First-principles data

The reaction Ca-O + H2 → Ca-H + H-O of one molecule with one Ca-O bond in amorphous CaMgSi$_{2}$O$_{6}$ network (at one 2.47 Å bond picked as typical, with the attacked Ca bonded to 5 O, and the leaving O to 1 Si, 2 Mg and 1 Ca at angles of 92°, 97° and 117° to the bond, in the product) was studied in r²SCAN+rVV10 (remark: a learned potential made the glass; other bonds change too), where its net atomic charge on the attacked Ca (Bader) equals 1.64 e, its leaving O Bader charge equals -1.54 e, its partial charge (Bader) on the attacking H of the molecule equals -0.69 e and its q$_{Bader}$(transferred H) equals 0.66 e.